With GGA-PBE, we obtain for NiCo2Si6 in I4/mmm (+1% uniaxial strain along [110]) an atomic volume of 13.0 A^3/atom.